When a neutral aluminum-site vacancy (V_Al) (next to 1 As and 3 P) in monoclinic Al2In2P3As (Cm, no. 8) (32-atom simulation cell, with respect to the elemental phases) is calculated with rev-vdW-DF2 (remark: doubtful: it includes the strain energy of another functional's geometry), the defect formation enthalpy ΔH_f is 2.98 eV.
When a neutral Y vacancy (site 2 of 2) in Y3TaPt12 (P4/mmm) (32-atom cell, from the pure elements) is calculated with MACE-MPA-0 (machine-learned potential), the defect formation enthalpy ΔH_f is 4.96 eV.
We ran HSE on a neutral sulfur-site vacancy (V_S) (site 2 of 3) in monoclinic Sn2K2S5 (C2/c, no. 15) (36-atom simulation cell, with respect to the elemental phases) and found that its defect formation enthalpy ΔH_f is 1.09 eV.
We ran r²SCAN on a neutral helium interstitial (He_i) in cubic Rh (Fm-3m, no. 225) (27-atom simulation cell, with respect to the elemental phases) and found that its defect formation enthalpy ΔH_f is 5.16 eV.
When a neutral As-on-In antisite (site 3 of 5) in In5AlAs6 (Pm) (24-atom cell, from the pure elements) is calculated with GGA-PBEsol, the defect formation enthalpy ΔH_f is 1.49 eV.
We ran GGA-PBEsol on a neutral He interstitial in RbSnCl2I (P-1) (30-atom cell, from the pure elements) and found that its defect formation enthalpy ΔH_f is 0.17 eV.
We ran r²SCAN on a neutral titanium-site vacancy (V_Ti) in MAX-phase Ti2CGe (32-atom simulation cell, with respect to the elemental phases) (remark: doubtful) and found that its defect formation enthalpy ΔH_f is 4.42 eV.
When a neutral molybdenum-site vacancy (V_Mo) (site 2 of 3) in orthorhombic Rh5Mo3 (Amm2, no. 38) (32-atom supercell, Mo-rich conditions) is calculated with r2SCAN+rVV10, the defect formation enthalpy ΔH_f is 2.19 eV.
We ran GGA-PBEsol on a neutral Ta vacancy in ScTaAl4 (F-43m) (24-atom cell, from the pure elements) and found that its defect formation enthalpy ΔH_f is 1.69 eV.
When a neutral Ge vacancy (next to 2 Ge and 2 Sn) in SnGe (Cm) (36-atom cell, Sn-rich) is calculated with r²SCAN, the defect formation enthalpy ΔH_f is 1.74 eV.
We ran MS-B86bl on a neutral oxygen interstitial (O_i) in tetragonal MnZnAsO (P4/nmm, no. 129) (32-atom simulation cell, with respect to the elemental phases) (remark: doubtful: it includes the strain energy of another functional's geometry) and found that its defect formation enthalpy ΔH_f is -0.11 eV.
When a neutral carbon-site vacancy (V_C) in trigonal Sc3C2 (P-3m1, no. 164) (35-atom supercell, C-rich conditions) is calculated with GGA-PBEsol, the defect formation enthalpy ΔH_f is 0.56 eV.
We ran SG4 on a neutral gallium-site vacancy (V_Ga) in tetragonal Ga2AuSe4 (P-42m, no. 111) (28-atom simulation cell, with respect to the elemental phases) (remark: doubtful: it includes the strain energy of another functional's geometry) and found that its defect formation enthalpy ΔH_f is 2.13 eV.
When a neutral arsenic-site vacancy (V_As) (site 4 of 5) in monoclinic AlGa5PAs5 (Cm, no. 8) (36-atom simulation cell, with respect to the elemental phases) is calculated with GGA-PBEsol, the defect formation enthalpy ΔH_f is 3.24 eV.
When neutral tin on the germanium site (Sn_Ge) (site 14 of 15) in monoclinic SnGe15 (Cm, no. 8) (48-atom supercell, Sn-rich conditions) is calculated with r²SCAN, the defect formation enthalpy ΔH_f is 0.24 eV.
We ran PET-OMat-S (machine-learned potential) on a neutral Sb vacancy (site 1 of 3) in Ba2PdCu3Sb4 (P-4m2) (30-atom cell, from the pure elements) and found that its defect formation enthalpy ΔH_f is 0.78 eV.
When a neutral tellurium-site vacancy (V_Te) (site 1 of 2) in rhombohedral La8Ge3AsTe4 (R-3m, no. 166) (32-atom simulation cell, with respect to the elemental phases) is calculated with GGA-PBEsol, the defect formation enthalpy ΔH_f is 4.15 eV.
When a neutral nitrogen interstitial (N_i) in tetragonal CoIr2Mn (P4/mmm, no. 123) (32-atom simulation cell, with respect to the elemental phases) is calculated with r²SCAN, the defect formation enthalpy ΔH_f is 1.00 eV.
We ran DFT-LDA on a neutral silver-site vacancy (V_Ag) in cubic SnCu4Ag (F-43m, no. 216) (24-atom simulation cell, with respect to the elemental phases) (remark: doubtful: it includes the strain energy of another functional's geometry) and found that its defect formation enthalpy ΔH_f is 1.02 eV.
We ran r2SCAN+D3(BJ) on a neutral selenium-site vacancy (V_Se) (site 4 of 4) in rhombohedral Sc2GeSe4 (R3m, no. 160) (28-atom simulation cell, with respect to the elemental phases) and found that its defect formation enthalpy ΔH_f is 4.07 eV.
When a neutral oxygen interstitial (O_i) in orthorhombic Au5Cr (Cmmm, no. 65) (24-atom supercell, Au-rich conditions) is calculated with GGA-PBEsol, the defect formation enthalpy ΔH_f is 0.93 eV.
We ran GGA-PBEsol on a neutral tantalum-site vacancy (V_Ta) (site 1 of 3) in monoclinic Ta3HfN6 (P2_1/m, no. 11) (40-atom simulation cell, with respect to the elemental phases) and found that its defect formation enthalpy ΔH_f is 6.57 eV.
When a neutral Mo-on-W antisite in WMo5N3 (P3m1) (36-atom cell, from the pure elements) is calculated with BEEF-vdW (remark: doubtful: it includes the strain energy of another functional's geometry), the defect formation enthalpy ΔH_f is -0.26 eV.
When a neutral titanium-site vacancy (V_Ti) (site 1 of 2) in orthorhombic Ti3TaC4 (Cmmm, no. 65) (32-atom simulation cell, with respect to the elemental phases) is calculated with r2SCAN+D3(BJ)-ATM+SOC (remark: doubtful: it includes the strain energy of another functional's geometry), the defect formation enthalpy ΔH_f is 8.33 eV.